Calculated properties

Calculations on BaAg₂SiS₄ in I222 with r2SCAN+rVV10 yield a theoretical density of 4.67 g/cm^3, a formation energy with respect to competing phases of -25 meV per atom and a cohesive energy (E_coh) of 4.28 eV/atom.

With r2SCAN+rVV10, we obtain for AgMgInTe₃ in C222₁ a theoretical density of 5.22 g/cm^3, a formation energy with respect to competing phases of 8 meV per atom and a cohesive energy (E_coh) of 3.08 eV/atom.

Calculations on Mn₅FeCr₆N₁₂ in P4/mmm with r2SCAN yield a theoretical density of 6.20 g/cm^3, a formation energy with respect to competing phases of 27 meV per atom, a cohesive energy (E_coh) of 4.80 eV/atom and a DOS at the Fermi level of 0.18 per eV per atom.

With r2SCAN, we obtain for Zr₆Pd₇Al₁₆ in Fm-3m a theoretical density of 5.90 g/cm^3, a formation energy with respect to competing phases of 131 meV per atom, a cohesive energy (E_coh) of 4.82 eV/atom and a DOS at the Fermi level of 0.46 per eV per atom.